## amorphous tin zinc oxide (Sn:Zn = 1:1 in atomic ratio) with interstitial hydrogen, 155-atom supercell, sample 3
HISS results
remark: a learned potential made the glass; the activation energy is too high, to judge by measurements on In-Ga-Zn oxides
migration energy for long-range transport measured from the global-minimum site, charge state +1: 1.32 eV

## the reaction MoF5* + SiH3* → MoF4* + SiH3F* on Mo/Si-terminated tetragonal MoSi2(110)
r2SCAN+rVV10//rev-vdW-DF2 results
remark: this method puts whole depositions too far uphill
ΔE of reaction with adsorbates at infinite separation: -1.11 eV

## MgZn3Se4 (P-43m), Ge on Mg's site, an ordered alloy
r2SCAN with HSE06 band edges results
remark: such peaks were too low in GaN
emission peak energy for radiative electron capture in charge state +2: 0.84 eV

## non-crystalline In-Ga oxide of metal composition In:Ga = 3:1, In atom (bonded to 6 O and 1 H; to 6 O without the defect; 1.93 Å from the defect) at interstitial H (charge -1; as H on metal; nearest metals In at 1.8 Å, In at 1.9 Å, In at 2.9 Å, In at 3.2 Å and In at 3.3 Å)
r²SCAN results
remark: such values missed their lab check, which had only other elements; a learned potential made the glass; usually not the lowest form at this charge
¹¹⁵In nuclear quadrupole coupling constant (C_Q): 63 MHz
ηQ: 0.25